{"compound": "product complex (PC) for the ligand exchange NbHF4(g) + AlH3(g) → NbH2F3(g) + AlH2F(g)", "system": "singlet state", "method": "ωB97X-D3(BJ)", "Nb–F distance (bond broken in the reaction) [Å]": 3.91, "Nb-F Mayer bond order (bond broken by the reaction)": 0.00, "Al–H distance (bond broken in the reaction) [Å]": 2.75, "Al-H Mayer bond order (bond broken by the reaction)": 0.00, "r(Nb–H) for the bond made in the reaction [Å]": 1.72, "MBO(Nb–H) for the bond formed during the reaction": 0.98}